Simulation summary

Crystal	Case	Method	Remark	Thermochemical threshold at 0 K [eV]
formation of the OH⁺ fragment ion via e⁻ + Ca(OH) → Ca + OH⁺ + 2e⁻ in the gas phase	-	PBE0-D3(BJ)//ωB97X-D3(BJ)	not checked against measurements	17.04
gas-phase ion-pair formation e⁻ + MoCl4(OiPr) → MoCl4⁻ + OiPr⁺ (rearranged) + e⁻	-	PBE0-D3(BJ)//ωB97X-D3(BJ)	not checked against measurements	5.28
gas-phase dissociative electron attachment e⁻ + MoO2Cl2(py) → MoO2Cl(py)⁻ + Cl	py: pyridine	ωB97M-V//ωB97X-D3(BJ)	not checked against measurements; spin-contaminated	1.58
the gas-phase dissociative electron attachment e⁻ + WHCl5 → WCl5⁻ + H	-	B2GP-PLYP-D3(BJ)//ωB97X-D3(BJ)	not checked against measurements	-1.94
the gas-phase ion-pair formation e⁻ + CoBr(CO)2 → CoBr(CO)⁻ + CO⁺ + e⁻	-	PBE0-D3(BJ)//ωB97X-D3(BJ)	not checked against measurements	13.30
gas-phase dissociative electron attachment e⁻ + ReMe3 → ReMe2 + CH3⁻	-	r2SCAN-D4//ωB97X-D3(BJ)	not checked against measurements	2.92
the gas-phase dissociative ionization e⁻ + NF2Br → NF2 + Br⁺ + 2 e⁻	-	CCSD(T)//ωB97X-D3(BJ)	not checked against measurements	12.69
reaction C5F12(g) + e⁻ → CF3CF2CF2CF2CF2⁺(g) + F⁻(g) + e⁻	parent molecule: perfluoropentane	B2GP-PLYP-D3(BJ)//ωB97X-D3(BJ)	not checked against measurements	10.74